First-principles data

1. Mg4Pd [I4_1/a, no. 88]: r²SCAN plasma frequency 5.19 eV, rms Fermi velocity 7.89 ×10⁵ m/s, resistivity times mean free path 15.4 ×10⁻¹⁶ Ω m², lowest plasma frequency 4.95 eV, highest plasma frequency 5.66 eV, resistivity times mean free path along best axis 13.4 ×10⁻¹⁶ Ω m²